Simulation summary

With r2SCAN+rVV10, we obtain for ScCsO$_{2}$ (No. 61) a volume of 20.2 Å³ per atom. Calculations on MnGa2Al2 (Pn-3m) with r2SCAN yield a volume of 17.5 Å³ per atom. Calculations on Al$_{2}$CuNaTe$_{4}$ (No. 12) with r2SCAN yield a volume of 30.9 Å³ per atom. Calculations on Ta$_{3}$HfO$_{6}$ (No. 148) with r2SCAN yield a volume of 13.9 Å³ per atom. Calculations on TcLuHoH$_{6}$ (No. 216) with r2SCAN yield a volume of 9.6 Å³ per atom. With r2SCAN+rVV10, we obtain for HfSr$_{2}$Si$_{2}$O$_{8}$ (No. 166) a volume of 12.0 Å³ per atom. Calculations on Gd9Ti6NbO28 (P1) with r2SCAN yield a volume of 12.5 Å³ per atom. With r2SCAN, we obtain for VTl$_{3}$O$_{4}$ (No. 44) a volume of 19.7 Å³ per atom. With r2SCAN, we obtain for Sn$_{4}$PbZnNa$_{2}$ (No. 1) a volume of 29.0 Å³ per atom. Calculations on Bi$_{3}$As$_{5}$O$_{12}$ (No. 1) with r2SCAN+D4 yield a volume of 15.4 Å³ per atom. Calculations on Ca2TeI2 (Immm) with HSE06+D3 yield a volume of 36.4 Å³ per atom. With r2SCAN, we obtain for InScNaKO$_{4}$ (No. 160) a volume of 13.0 Å³ per atom.